* a-HfO2 on a-InGaZnO4, mean line of the regular In atoms inside the amorphous InGaZnO4 in a stack: HSE06 ΔSCF (remark: one small model of the interface) EB(In 3d, solid, from a-InGaZnO4 VBM) − EB(In 3d, InCl3 gas, from E_vac) -11.20 eV
* a-HfO2 on a-In2O3, mean line of the regular In atoms inside the amorphous In2O3 in a stack: HSE06 ΔSCF (remark: one small model of the interface) EB(In 3d, solid, from a-In2O3 VBM) − EB(In 3d, InCl3 gas, from E_vac) -11.24 eV
* Al2O3 on In0.5Ga0.5As(001) with cation termination, mean line of the regular In atoms inside the In0.5Ga0.5As in a stack: PBEsol ΔSCF on HSE06 geometries (remark: one small model of the interface; the alloy is an ordered stand-in) In 3d binding energy measured from the In0.5Ga0.5As valence-band maximum minus that of gaseous InCl3 measured from the vacuum level -8.98 eV
* HfO2 on In-terminated InP(001), mean line of the regular In atoms inside the InP in a stack: HSE06 ΔSCF (remark: one small model of the interface) In 3d binding energy measured from the InP valence-band maximum minus that of gaseous InCl3 measured from the vacuum level -9.76 eV